Simulation summary

r²SCAN+rVV10 predicts that an individual Al adatom on Mo(110) at +3% (tensile) in-plane biaxial strain has a distance to the nearest Mo atom (at the easiest hop's saddle) of 2.54 Å, a height above the clean surface's outermost atom (at the easiest hop's saddle) of 1.97 Å, a Bader charge (at the easiest hop's saddle) of 0.54 e and a magnitude of its Hirshfeld spin moment (at the easiest hop's saddle) of 0.00 μB.